First-principles data

[PBEsol on HSE06 geometries] ferroelectric orthorhombic hafnium(IV) oxide, H at an interstitial site adjacent to substitutional Ti on the Hf site, charge -3, spin 1, about C1 symmetry, nucleus: O with 3 Hf at 2.11 to 2.18 Å and 1 Ti at 2.18 Å, 2.18 Å from the atom with the most spin (remark: the electron may be partly the host's own): ¹⁷O isotropic hyperfine coupling constant = 2.56 MHz, anisotropic part b of the ¹⁷O hyperfine interaction (A∥ = a_iso + 2b) = 0.71 MHz, ¹⁷O nuclear quadrupole coupling e²Qq/h = -1.19 MHz, atomic spin population (Voronoi partitioning) = 0.032 electrons
[HSE06] θ-aluminum(III) oxide, substitutional Hf on the Al site adjacent to substitutional Hf on the Al site, charge +1, spin 1/2, on the Al site with 6 O at a mean 1.93 Å and the Al site with 6 O at a mean 1.93 Å, about Cs symmetry, nucleus: O with 1 Al at 1.74 Å and 2 Hf at 2.07 Å, 2.07 Å from the atom with the most spin: ¹⁷O isotropic hyperfine coupling constant = 2.79 MHz, anisotropic part b of the ¹⁷O hyperfine interaction (A∥ = a_iso + 2b) = -8.08 MHz, ¹⁷O nuclear quadrupole coupling e²Qq/h = -1.49 MHz, electric field gradient asymmetry parameter = 0.86, atomic spin population (Voronoi partitioning) = 0.084 electrons, l = 1 component of the spin population in the atom's PAW sphere = 0.014 electrons